First-principles data

* RhNiCoCr (Pmmm): r²SCAN reflectivity at 450 nm 71 %, reflectivity at 550 nm 69 %, reflectivity at 633 nm 68 %, reflectivity at 650 nm 68 %
* (NH4)2NaRh(NO2)6 (Fm-3): r2SCAN with spin–orbit coupling valence-band spin-splitting energy 0.00 meV, valence-band spin-splitting strength α_v 0.00 eV Å, energy separation of the spin-split conduction bands 0.00 meV, CB spin-splitting coefficient α 0.00 eV Å
* TiMgAg₂S₄ (I-4): r²SCAN energy separation ΔE to the next valence band 0.46 eV
* PdFe₁₅ (Pm-3m): r²SCAN shear elastic modulus 66.7 GPa, E 178 GPa, Poisson ratio (ν) 0.34, density 8.19 g/cc, bulk modulus (K) 180 GPa, universal anisotropy index A^U 1.0